At the r²SCAN+rVV10 level, PbH4Se (Cmcm) shows an average QTAIM charge of Pb of 0.90 e, an average QTAIM charge of H of -0.01 e and an average QTAIM charge of Se of -0.86 e.
At the r2SCAN meta-GGA level, La2CoCu3Ge4 (P-4m2) shows an average QTAIM charge of La of 1.53 e, an average QTAIM charge of Co of -0.10 e, an average QTAIM charge of Cu of -0.29 e and an average QTAIM charge of Ge of -0.52 e.
According to r2SCAN meta-GGA, ordered Na0.5Li2.5Sn2 (R3m) has an average QTAIM charge of Na of 0.77 e, an average QTAIM charge of Li of 0.86 e and an average QTAIM charge of Sn of -1.27 e.
At the r2SCAN meta-GGA level, Ta2ZnC (P63/mmc) shows an average QTAIM charge of Ta of 1.33 e, an average QTAIM charge of Zn of -0.61 e and an average QTAIM charge of C of -2.05 e.
According to r2SCAN meta-GGA, Y2Pt4AlSi3 (P-4m2) has an average QTAIM charge of Y of 1.82 e, an average QTAIM charge of Pt of -2.03 e, an average QTAIM charge of Al of 2.00 e and an average QTAIM charge of Si of 0.82 e.
According to r2SCAN meta-GGA, Ba5Si2N6 (C2/c) has an average QTAIM charge of Ba of 1.37 e, an average QTAIM charge of Si of 3.05 e and an average QTAIM charge of N of -2.16 e.
At the r²SCAN+rVV10 level, MnSn4Se5 (I4) shows an average QTAIM charge of Mn of 1.15 e, an average QTAIM charge of Sn of 0.92 e and an average QTAIM charge of Se of -0.97 e.
At the r2SCAN meta-GGA level, CaZnAl (Imm2) shows an average QTAIM charge of Ca of 1.33 e, an average QTAIM charge of Zn of -1.14 e and an average QTAIM charge of Al of -0.19 e.
At the r²SCAN+U level, LiCaWF8 (I-4) shows an average QTAIM charge of Li of 0.92 e, an average QTAIM charge of Ca of 1.71 e, an average QTAIM charge of W of 3.19 e and an average QTAIM charge of F of -0.73 e.
At the r2SCAN meta-GGA level, Mn8N (P42/mnm) shows an average QTAIM charge of Mn of 0.20 e and an average QTAIM charge of N of -1.63 e.
At the r2SCAN meta-GGA level, Mo4Mn (I4/m) shows an average QTAIM charge of Mo of -0.05 e and an average QTAIM charge of Mn of 0.20 e.
At the r2SCAN meta-GGA level, NiPt3 (Imm2) shows an average QTAIM charge of Ni of 0.53 e and an average QTAIM charge of Pt of -0.18 e.
At the r2SCAN meta-GGA level, In3Ga8Sn3 (Immm) shows an average QTAIM charge of In of 0.28 e, an average QTAIM charge of Ga of -0.10 e and an average QTAIM charge of Sn of -0.01 e.
According to r2SCAN meta-GGA, YIrSi3 (I4mm) has an average QTAIM charge of Y of 1.78 e, an average QTAIM charge of Ir of -2.73 e and an average QTAIM charge of Si of 0.32 e.
According to r2SCAN meta-GGA, Ba3SbO6 (P21/c) has an average QTAIM charge of Ba of 1.58 e, an average QTAIM charge of Sb of 3.03 e and an average QTAIM charge of O of -1.30 e.
At the r²SCAN+rVV10 level, Hg(ClO3)(OH) (Pbcm) shows an average QTAIM charge of Hg of 1.19 e, an average QTAIM charge of H of 0.64 e, an average QTAIM charge of Cl of 2.14 e and an average QTAIM charge of O of -0.99 e.
At the r2SCAN meta-GGA level, Zr3S4 (P-1) shows an average QTAIM charge of Zr of 1.82 e and an average QTAIM charge of S of -1.37 e.
At the r2SCAN meta-GGA level, RhIrGa4 (I41/amd) shows an average QTAIM charge of Rh of -1.06 e, an average QTAIM charge of Ir of -1.37 e and an average QTAIM charge of Ga of 0.61 e.
At the r2SCAN meta-GGA level, ScPd5Ge (P4/mmm) shows an average QTAIM charge of Sc of 1.67 e, an average QTAIM charge of Pd of -0.43 e and an average QTAIM charge of Ge of 0.50 e.
At the r2SCAN meta-GGA level, ZnAl14Si (Amm2) shows an average QTAIM charge of Zn of -0.47 e, an average QTAIM charge of Al of 0.14 e and an average QTAIM charge of Si of -1.48 e.
At the r2SCAN meta-GGA level, Ta2Fe3Ge (P63/mmc) shows an average QTAIM charge of Ta of 0.87 e, an average QTAIM charge of Fe of -0.31 e and an average QTAIM charge of Ge of -0.80 e.
At the r2SCAN meta-GGA level, Y3NiSn7 (Amm2) shows an average QTAIM charge of Y of 1.57 e, an average QTAIM charge of Ni of -0.66 e and an average QTAIM charge of Sn of -0.58 e.
According to r²SCAN+rVV10, C16H7CuN9 (P-1) has an average QTAIM charge of Cu of 1.22 e, an average QTAIM charge of C of 0.59 e, an average QTAIM charge of N of -1.33 e and an average QTAIM charge of H of 0.18 e.
According to r2SCAN meta-GGA, Tl4Ca3F10 (I4/mmm) has an average QTAIM charge of Tl of 0.86 e, an average QTAIM charge of Ca of 1.66 e and an average QTAIM charge of F of -0.84 e.
According to r2SCAN meta-GGA, BaIn2F8 (C2/m) has an average QTAIM charge of Ba of 1.75 e, an average QTAIM charge of In of 2.23 e and an average QTAIM charge of F of -0.78 e.
At the r²SCAN+rVV10 level, Cs4ZnBi2 (C2221) shows an average QTAIM charge of Cs of 0.68 e, an average QTAIM charge of Zn of -0.12 e and an average QTAIM charge of Bi of -1.30 e.
At the r2SCAN meta-GGA level, TlY3O6 (R-3) shows an average QTAIM charge of Tl of 1.57 e, an average QTAIM charge of Y of 2.23 e and an average QTAIM charge of O of -1.38 e.
According to r²SCAN+rVV10, BaPtBi2 (Cmcm) has an average QTAIM charge of Ba of 1.30 e, an average QTAIM charge of Pt of -1.03 e and an average QTAIM charge of Bi of -0.13 e.
According to r2SCAN meta-GGA, Heusler Co2MnGe has an average QTAIM charge of Co of -0.26 e, an average QTAIM charge of Mn of 0.60 e and an average QTAIM charge of Ge of -0.08 e.
At the r2SCAN meta-GGA level, ZrPdCu2 (Cmcm) shows an average QTAIM charge of Zr of 1.66 e, an average QTAIM charge of Pd of -0.90 e and an average QTAIM charge of Cu of -0.38 e.
At the r2SCAN meta-GGA level, PuNi5 (P6/mmm) shows an average QTAIM charge of Pu of 1.37 e and an average QTAIM charge of Ni of -0.27 e.
At the r2SCAN meta-GGA level, Fr3PaF8 (I4/mmm) shows an average QTAIM charge of Fr of 0.95 e, an average QTAIM charge of Pa of 3.28 e and an average QTAIM charge of F of -0.77 e.